According to PBE+D3(BJ), a two-dimensional crystal of Ta3S5Te (Cm) (1 layer) has a formation energy of -0.92 eV/atom. At the r²SCAN level, Cu5Ni3Co4 (Pmm2) (remark: doubtful: it includes the strain energy of another functional's geometry) shows a formation energy of 0.08 eV/atom. At the PET-OMat-S+D3(BJ) (machine-learned potential) level, Sn3SSe5 (R3) shows a formation energy of -0.41 eV/atom. At the MACE-MPA-0 (machine-learned potential) level, Ni2GeSi (Pmn2_1) shows a formation energy of -0.41 eV/atom. According to r²SCAN, tetragonal Fe2As (remark: doubtful: it includes the strain energy of another functional's geometry) has a formation energy of 0.00 eV/atom. According to PBEsol+D3(BJ), In4PAs2Sb (Pmm2) has a formation energy of -0.09 eV/atom. At the LDA level, GaAlNP (Pmn2_1) shows a formation energy of -0.60 eV/atom. At the PBEsol level, Ir3Cu (Pm-3m) shows a formation energy of 0.23 eV/atom. At the MACE-MPA-0 (machine-learned potential) level, In9Al2GaAs12 (Cm) shows a formation energy of -0.27 eV/atom. At the PBEsol level, rock salt TiN (remark: doubtful: it includes the strain energy of another functional's geometry) shows a formation energy of -1.97 eV/atom. Experimentally, it has a formation enthalpy of -336 kJ/mol (NaCl type, 298 K). According to MACE-MPA-0 (machine-learned potential), SnTiBa2O6 (Fm-3m) has a formation energy of -2.78 eV/atom. At the LDA level, a two-dimensional crystal of 1T-TiSe2 (P-3m1) (1 layer) shows a formation energy of -1.12 eV/atom. At the PBE level, Sn2Ge2SeTe3 (Cm) shows a formation energy of -0.21 eV/atom. At the r²SCAN level, Zr7HfC3N5 (Cm) shows a formation energy of -1.70 eV/atom. According to rVV10, Pt4Te7S (P3m1) has a formation energy of -0.34 eV/atom. According to r2SCAN+D3(BJ), beta-Ge3N4 (P6_3/m) (remark: doubtful: it includes the strain energy of another functional's geometry) has a formation energy of -0.21 eV/atom. In experiments on Ge3N4 (phase not stated), the formation enthalpy is -65.3 kJ/mol (298 K).